First-principles data

compound & symmetry & system & theory & remark & axial ⁹¹Zr hyperfine coupling b (A∥ = a + 2b) [MHz] \\
\hline
monoclinic ZrO2 & P21/c & F on O's site next to Sr on Zr's site, charge 0, spin 1/2, on the O site with 3 Zr at a mean 2.09 Å, about C1 symmetry, nucleus: Zr with 7 O at 2.05 to 2.25 Å, 3.12 Å from the atom with the most spin & r2SCAN on HSE06 geometries & this charge is never the stable one; the isotropic part lacks core polarization; in a test radical the isotropic part was over 25% off the all-electron value & 0.21 \\